First-principles data

Si dangling bond (backed by three N) near the interface of SiO2 on Si3N4 (model 2), 2.3 angstroms inside the Si₃N₄ (amorphous) from interface 1 | TASK (remark: one site in one model; the same calculation in HSE06 missed its lab check) | disproportionation energy U_eff for 2 D^q → D^(q+1) + D^(q−1), q = 0 1.62 eV
nitrogen vacancy (V_N) in the vicinity of the Si₄O₅N₂/Si(001) interface, z = 3.4 Å into a-Si₄O₅N₂ (z = 0 at interface 1), bonding neighbors: 3 Si | HSE (remark: one site in one model; the defect moves or rebonds away from this site; includes a wider rearrangement of the stack; this method missed its lab check) | disproportionation energy U_eff for 2 D^q → D^(q+1) + D^(q−1), q = 0 0.07 eV
N_O defect in amorphous InGaZnO₄ with a low mass density of 5.24 g cm⁻³, oxygen position formerly bound to one zinc (2.00 Å) and two indium atoms (2.04, 2.05 Å) | HSE06 (relaxed in HSE06) (remark: a learned potential made the glass; not checked against measurements, and a related check on crystals missed; one site in one model) | effective U of the defect -0.28 eV
O vacancy in the near-interface region of SiO₂ on polar-face GaN, 4.8 Å from the N-face GaN (0001̄) interface (interface 2) into the amorphous SiO₂, bonded to 2 Si | TASK (remark: one site in one model; a nearby site is lower; a lower state of another sort isn't counted; the same calculation in HSE06 missed its lab check) | disproportionation energy U_eff for 2 D^q → D^(q+1) + D^(q−1), q = +1 -0.26 eV
N on O's site in amorphous Ga-Zn oxide (Ga:Zn = 2:1), at an O site originally bonded to Ga at 1.87 Å, Ga at 1.90 Å, Ga at 1.94 Å | HISS (remark: a learned potential made the glass; not checked against measurements, and a related check on crystals missed; a single hole may be bound too weakly; one site in one model) | effective U of the defect 0.74 eV
interstitial H at the interfaces of Si₃N₄ on both polar surfaces of GaN, 5.4 Å into the GaN from interface 2, the N face, (000-1), of GaN against Si3N4, bonded to 1 Ga + 1 N at charge +1, bonded to 3 Ga at charge -1 | HSE (remark: one site in one model; the H stays a proton, with its electrons on the stack's own atoms; this method missed its lab check) | disproportionation energy U_eff for 2 D^q → D^(q+1) + D^(q−1), q = 0 -1.41 eV
SiO2 on Si(111) (model 2), Si dangling bond (backed by three Si, a centre of the Pb family) near the interface, 1.1 Å into the Si from interface 2 | TASK (remark: one site in one model; the same calculation in HSE06 failed its lab check) | disproportionation energy U_eff for 2 D^q → D^(q+1) + D^(q−1), q = 0 0.92 eV
O interstitial in 10:1:1 (In:Ga:Zn) amorphous In-Ga-Zn oxide, site that forms a peroxide in charge state 0, with one O bonded to In at 2.28 and 2.28 Å and the other to Ga at 1.92 Å and In at 2.23 and 2.60 Å | HISS (remark: a learned potential made the glass; not checked against measurements, and a related check on crystals missed; a single hole may be bound too weakly; one site in one model; includes a lasting rearrangement of the glass) | effective U of the defect -0.41 eV
interstitial O in amorphous In-Ga-Zn oxide (In:Ga:Zn = 2:3:1), at a site where it rests at charge 0 as a peroxide ion, with O bonded to Ga at 1.94 Å, In at 2.12 Å, and O bonded to Ga at 2.00 Å, In at 2.61 Å | r²SCAN (remark: a learned potential made the glass; not checked against measurements, and a related check on crystals missed; a single hole may be bound too weakly; one site in one model; includes a lasting rearrangement of the glass) | effective U of the defect 0.09 eV
interstitial O in amorphous In2O3, at a site where it rests at charge 0 as a peroxide ion, with O bonded to In at 2.23 Å, In at 2.31 Å, In at 2.49 Å, and O bonded to In at 2.16 Å, In at 2.43 Å | HSE06 (relaxed in HSE06) (remark: a learned potential made the glass; not checked against measurements, and a related check on crystals missed; one site in one model) | effective U of the defect -0.67 eV
O vacancy near the interface of SiO₂ on the polar faces of 4H-SiC, depth 1.7 Å in a-SiO₂ from interface 2 with the C face (0001̄) of 4H-SiC, site with 2 Si neighbours | HISS (remark: one site in one model; the same calculation in HSE06 missed its lab check) | disproportionation energy U_eff for 2 D^q → D^(q+1) + D^(q−1), q = +1 0.15 eV | disproportionation energy U_eff for 2 D^q → D^(q+1) + D^(q−1), q = 0 1.49 eV | disproportionation energy U_eff for 2 D^q → D^(q+1) + D^(q−1), q = -1 1.21 eV
interstitial H near the interface of amorphous Al2O3 on β-Ga2O3(-201), 1.2 Å into the amorphous Al2O3 from interface 2, bonded to 1 O at charge +1, bonded to 1 Ga at charge -1 | HSE (remark: one site in one model; this method missed its lab check) | disproportionation energy U_eff for 2 D^q → D^(q+1) + D^(q−1), q = 0 -3.66 eV
vacant O site near the interface of the HfO₂/SiO₂ stack on the (001) face of Si, SiO₂ side of interface 1 between the upper Si(001) surface and amorphous SiO₂, depth 0.1 Å, site coordinated to 2 Si | HSE (remark: one site in one model; this method missed its lab check) | disproportionation energy U_eff for 2 D^q → D^(q+1) + D^(q−1), q = -1 -1.62 eV
nitrogen incorporated in place of oxygen in the amorphous Ga₂O₃ network, at the position of a host O atom formerly bound to Ga (1.82 Å), Ga (1.87 Å) and Ga (2.16 Å) | HISS (remark: a learned potential made the glass; not checked against measurements, and a related check on crystals missed; a single hole may be bound too weakly; one site in one model) | effective U of the defect -0.08 eV
O interstitial in 1:1:4 (In:Ga:Zn) amorphous In-Ga-Zn oxide, at a site where it rests at charge 0 as a peroxide ion, with O bonded to Zn at 2.09 Å, Zn at 2.48 Å, In at 2.58 Å, and O bonded to Zn at 2.07 Å, In at 2.20 Å, In at 2.23 Å | r²SCAN (remark: a learned potential made the glass; not checked against measurements, and a related check on crystals missed; a single hole may be bound too weakly; one site in one model) | effective U of the defect 0.20 eV
an O vacancy near the interface of amorphous Al2O3 on amorphous InGa3Zn2O8, 5.2 Å into the amorphous Al2O3 from interface 1, at a site bonded to 4 Al | r²SCAN (remark: one site in one model; a lower structure may be missing; the same calculation in HSE06 missed its lab check) | disproportionation energy U_eff for 2 D^q → D^(q+1) + D^(q−1), q = +1 0.11 eV